First-principles data

| Formula | Functional | Remark | Result |
|---|---|---|---|
| amorphous Ge25Sb20Te55 | r²SCAN with HSE06's shift | a learned potential made the glass; this method failed a lab check: Tauc gap, between like materials | theoretical E$_{Tauc}$ 0.559 eV |
| amorphous Sb$_{39}$Sn$_{6}$Te$_{29}$Se$_{26}$ | r²SCAN+rVV10 | a learned potential made the glass | density ρ 5.701 g/cm3; elastic modulus 22.9 GPa; average coordination number 2.75; mean bond length 2.817 angstrom; energy of formation -0.0977 eV/atom |
| amorphous Sb24Ge5S71 | DFT (r2SCAN) | a learned potential made the glass | static dielectric constant 14.2 |
| amorphous W$_{34}$Ti$_{27}$Zr$_{24}$Si$_{15}$ | DFT (r2SCAN) | a learned potential made the glass | density ρ 9.527 g/cm3; average coordination number 12.3; mean bond length 2.938 angstrom; energy of formation -0.0499 eV/atom |
| amorphous 36.1Al$_{2}$O$_{3}$-63.9BaO (mol%) | DFT (r2SCAN) | a learned potential made the glass | static dielectric constant 12.0 |
| amorphous 47.6In$_{2}$O$_{3}$-30.6ZnO-13.7Ga$_{2}$O$_{3}$-8.1SnO$_{2}$ (mol%) | DFT (r2SCAN) | a learned potential made the glass | static dielectric constant 15.2 |
| amorphous La47Ti29Al14Si10 oxide | DFT (r2SCAN) | a learned potential made the glass | static dielectric constant 20.3 |
| amorphous La$_{0.88}$Al$_{0.12}$O$_{0.879}$N$_{0.414}$ | DFT (r2SCAN) | a learned potential made the glass | static dielectric constant 27.2 |
| amorphous Sb14S76Se10 | r²SCAN+rVV10 | a learned potential made the glass | density ρ 2.960 g/cm3; elastic modulus 12.5 GPa; mean bond length 2.271 angstrom; energy of formation 0.0123 eV/atom |
| amorphous 47.1Ta$_{2}$O$_{5}$-52.9SiO$_{2}$ (mol%) | r²SCAN with HSE06's shift | a learned potential made the glass | theoretical E$_{Tauc}$ 4.96 eV; index of refraction at 633 nm 1.861 |
| amorphous Si77Ca23 oxynitride with 77% N | DFT (r2SCAN) | a learned potential made the glass | static dielectric constant 10.5 |
| amorphous Al$_{0.7}$Hf$_{0.13}$Si$_{0.09}$La$_{0.08}$O$_{1.447}$N$_{0.109}$ | r²SCAN with HSE06's shift | a learned potential made the glass | index of refraction at 633 nm 1.781 |